Simulation summary

With r2SCAN+rVV10, we obtain for Zn2MnI6 (#162) a me* of 0.62 m_0.

Calculations on K2Ca2BiAs (P4mm) with MS1 yield a mixing energy relative to KCaAs and KCaBi in the P4/nmm structure of 14.53 meV per atom.

With MACE-MPA-0 (machine-learned potential), we obtain for stannite Ag2ZnGeS4 a lowest Γ-point phonon frequency excluding acoustic modes (imaginary reported as negative) of 45.86 cm^-1.

Calculations on MgYCu2 (#225) with PET-MAD-S 1.6 (machine-learned potential) yield a longitudinal sound speed in the polycrystalline material of 4.315 km s⁻¹, an isotropic aggregate VS of 2.243 km s⁻¹ and a Debye temperature (elastic) of 283.7 K.

Calculations on Cs2AuAs (#63) (+1.5% biaxial strain in the (001) plane, other dimensions held) with DFT (PBEsol) yield an E(ε) − E(0) of 2.275 meV per atom and an average in-plane normal stress (+ tensile, − compressive) of 0.661 GPa.

Calculations on Fe2CoPtNi2 (P4mm) (-2.4% biaxial strain in the (110) plane) with DFT (PBEsol) yield a mean atomic volume of 11 A^3/atom.

Calculations on Na3TeF (Pm-3m) (at 2 GPa) with DFT (r2SCAN) yield a lowest Γ-point phonon frequency excluding acoustic modes (imaginary reported as negative) of 125.2 cm^-1, a mean electronic dielectric constant ε∞ of 3.704, a n_avg (long-wavelength limit, mean over directions) of 1.925 and a birefringence Δn (ne − no) of 0.000.

Calculations on ZrSn2 (#70) with SCAN yield an electronic DOS in a window of about ±0.2 eV centered on the Fermi energy of 0.334 states/eV per atom.